Simulation summary

[ωB97M-V//ωB97X-D3(BJ)] the gas-phase dissociative ionization e⁻ + GeMe3(CH2Ph) → GeMe3⁺ + CH2Ph + 2 e⁻ (remark: not checked against measurements): thermochemical threshold energy at 0 K = 9.22 eV
[CCSD(T)//ωB97X-D3(BJ)] gas-phase reaction e + Mo(PF3) → Mo⁺ + PF3 + 2e (remark: not checked against measurements; a ground state's spin is unsure): thermochemical threshold energy at 0 K = 7.16 eV
[B2GP-PLYP-D3(BJ)//ωB97X-D3(BJ)] gas-phase dissociative ionization e⁻ + MoCp(OH) → Mo(OH) + Cp⁺ + 2 e⁻ (remark: not checked against measurements): thermochemical threshold energy at 0 K = 12.54 eV
[PBE0-D3(BJ)//ωB97X-D3(BJ)] gas-phase dissociative ionization e⁻ + AlMe2(NHMe) → AlMe(NHMe)⁺ + CH3 + 2 e⁻ (remark: not checked against measurements): thermochemical threshold energy at 0 K = 9.80 eV
[PBE0-D3(BJ)//ωB97X-D3(BJ)] gas-phase dissociative electron attachment e⁻ + ZnMe2(py) → ZnMe(py) + CH3⁻, py: pyridine (remark: not checked against measurements): thermochemical threshold energy at 0 K = 2.91 eV
[B2GP-PLYP-D3(BJ)//ωB97X-D3(BJ)] the gas-phase dissociative electron attachment e⁻ + CuCl(NMe3) → Cu(NMe3) + Cl⁻ (remark: not checked against measurements): thermochemical threshold energy at 0 K = 1.52 eV
[r2SCAN-D4//ωB97X-D3(BJ)] gas-phase NO⁺ formation via e⁻ + Fe(CO)(NO) → Fe(CO) + NO⁺ + 2e⁻ (remark: not checked against measurements; the double hybrid and the other functionals disagree; a ground state's spin is unsure): thermochemical threshold energy at 0 K = 12.38 eV
[B2GP-PLYP-D3(BJ)//ωB97X-D3(BJ)] the gas-phase dissociative electron attachment e⁻ + Si(OH)2(OMe)2 → Si(OH)2(OMe) + OCH3⁻ (remark: not checked against measurements): thermochemical threshold energy at 0 K = 3.80 eV
[ωB97M-V//ωB97X-D3(BJ)] the gas-phase dissociative ionization e⁻ + Hdmae → CH2NMe2⁺ + CH2OH + 2 e⁻, parent molecule: 2-dimethylaminoethanol: thermochemical threshold energy at 0 K = 8.85 eV
[B2GP-PLYP-D3(BJ)//ωB97X-D3(BJ)] gas-phase ion-pair formation e⁻ + SiF3(acac) → SiF2(acac)⁺ + F⁻ + e⁻, acac: acetylacetonato (remark: not checked against measurements): thermochemical threshold energy at 0 K = 7.89 eV
[CCSD(T)//ωB97X-D3(BJ)] reaction Ta(NH2)2(g) + e⁻ → Ta(NH2)(g) + NH2⁻(g) (remark: not checked against measurements): thermochemical threshold energy at 0 K = 3.65 eV
[r2SCAN-D4//ωB97X-D3(BJ)] gas-phase dissociative electron attachment e⁻ + SiH3(nBu) → SiH2(nBu)⁻ + H (remark: not checked against measurements): thermochemical threshold energy at 0 K = 2.63 eV